DFT results

When the cleavage of the Ge-H bond of GeH2(GeH3)-H (a cluster model of germanium) by HF2⁻ with NH4⁺ in aqueous solution (1 M pre-complexed etchant, +3 explicit H2O, direct reaction, no adduct formed) is calculated with B3LYP-D4/C-PCM (remark: this method missed its lab check; ωB97M-V's barriers for Ge and SiGe are far above those from measured etch rates), the Gibbs energy rise at 25 °C (between the two points that set ωB97M-V's barrier) is 131.3 kJ/mol.